Calculated properties

low-density non-crystalline InGaZnO4 (mass density 5.24 g/cm³), Zn atom (neighbours O at 1.90, 1.95, 2.07 and 2.11 Å; H at 1.77 Å; nearest metal Ga at 2.91 Å; 1.77 Å from the defect) at interstitial H (charge 0; as H on metal; nearest metals Zn at 1.8 Å, In at 2.4 Å, Zn at 2.6 Å, In at 2.7 Å and Zn at 2.8 Å) by r²SCAN (remark: a learned potential made the glass; the structure isn't a minimum in HSE06; this form is never the stable one in HSE06) -> atomic s spin population ρs in the PAW sphere -0.017 electrons, p spin population ρp inside the atom's PAW sphere -0.004 electrons, d-projected spin population within the atomic PAW sphere 0.091 electrons